DFT results

revTPSS predicts that TlH3Cu2S2O10 [C2/m] has a calculated bandgap energy of 0.00 eV.
r2SCAN predicts that Ag7Cu [C2/m] has a lattice parameter a of 9.616 angstrom, a lattice constant b of 2.859 angstrom, a c of 9.878 angstrom, a volumetric mass density of 10.24 g/cc, a mean distance to the closest neighbouring atom of 2.777 angstrom and a cell angle beta (conventional cell) of 102.1 degrees.
WC gives Pb3 Se1 Te2 [P-3m1, no. 164] a calculated direct band gap of 0.575 eV.
HLE17 gives C2H4Sb4 [Cc] (at 1.5 GPa) a calculated bandgap energy of 0.54 eV.